Simulation summary

compound & symmetry & case & method & surface energy per unit area [J m⁻²] \\
\hline
(001) CuPdCa₂ surface & P2₁/m & Ca-terminated, with Cu beneath & r2SCAN & 0.86 \\